Calculated properties

Formula; Space group; Theory; Remark; Result; observed
ordered Sr₀.₅Ca₀.₅S; Pmmn, no. 59; DFT-HSE06; -; calculated minimum direct band gap 3.42 eV; -
BiTlTeSe; R3̄m, no. 166; r²SCAN+rVV10; -; calculated minimum direct band gap 0.54 eV; -
NiCO₃; P6₃22, no. 182; DFT-HSE06; -; "calculated minimum direct band gap 5.03 eV; mass per unit volume 4.25 g/cm³; E_hull (compound itself excluded from the hull) 83 meV/atom"; NiCO3 (calcite type, R-3c): density = 4.39 g/cm³
Hf₂Ca₃O₇; Cmc2₁, no. 36; DFT-HSE06; -; calculated minimum direct band gap 6.26 eV; -
Ga₂TeSe₂; Cc, no. 9; DFT-HSE06; -; calculated minimum direct band gap 1.34 eV; -
CaMgCoSnS4; Pm; DFT-r2SCAN; -; calculated minimum direct band gap 0.50 eV; -
Ca4VO5; R-3m; DFT-HSE06; -; calculated minimum direct band gap 2.66 eV; -
Be6AsP3; P-3m1; DFT-HSE06; -; calculated minimum direct band gap 2.59 eV; -
LiB₃O₂N₂; P4̄m2, no. 115; DFT-HSE06; -; calculated minimum direct band gap 6.54 eV; -
CuO; P4₂/m, no. 84; DFT-HSE06; -; calculated minimum direct band gap 2.93 eV; -
Sr4CoFeN4; P21/m; DFT-r2SCAN; -; calculated minimum direct band gap 0.14 eV; -
NbMn₂O₆; P4₂nm, no. 102; r²SCAN+U; -; calculated minimum direct band gap 0.47 eV; -
Mo₂Fe₄O₉; P1̄, no. 2; r²SCAN+U; -; calculated minimum direct band gap 1.54 eV; -
BeFeS₄C₄N₄; P2/m, no. 10; DFT-HSE06; -; calculated minimum direct band gap 3.21 eV; -
BiAuCs₂; Cmcm, no. 63; DFT-HSE06; -; calculated minimum direct band gap 0.97 eV; -
AlBe₂LiO₄; P3m1, no. 156; DFT-HSE06; -; calculated minimum direct band gap 8.98 eV; -
PdCoSr₂O₄; Pc, no. 7; r²SCAN+U; -; calculated minimum direct band gap 0.24 eV; -
ZnRh2SiS6; P41212; r²SCAN+rVV10; -; calculated minimum direct band gap 1.41 eV; -
BaCoPtO4; P21/m; r²SCAN+U; -; calculated minimum direct band gap 2.10 eV; -
ErNi2ScO5; Pbam; r²SCAN+U; 4f levels left out; calculated minimum direct band gap 3.32 eV; -
BaMn3S4; Ama2; DFT-r2SCAN; -; calculated minimum direct band gap 2.08 eV; -
YScTe3; R-3; r²SCAN+rVV10; -; calculated minimum direct band gap 1.09 eV; -
Nb₂SnSbO₇F; P2₁, no. 4; DFT-HSE06; -; "calculated minimum direct band gap 3.58 eV; mass per unit volume 5.40 g/cm³"; -
MoB₂O₆; Pmn2₁, no. 31; DFT-HSE06; -; calculated minimum direct band gap 4.51 eV; -